| Crystal | Space group | Theory | Orientationally averaged effective hole mass (harmonic average) [m_0] | Polycrystalline shear modulus in the Voigt-Reuss-Hill approximation [GPa] | Aggregate Young's modulus Y (VRH) [GPa] | Frequency of the highest optical mode at Γ in the computed cell [1/cm] | Mixing energy relative to WSTe and WSeTe in the R3m structure [meV/atom] | Poisson's ratio (Hill) |
|---|---|---|---|---|---|---|---|---|
| W4SeS3Te4 | Pm | rVV10 | 0.713 | 30.54 | 75.46 | 372.4 | -0.798 | 0.235 |